DFT results

Co3Al (P-3m1)
functional: SevenNet-0 (machine-learned potential)
cell volume per atom: 12 A^3/atom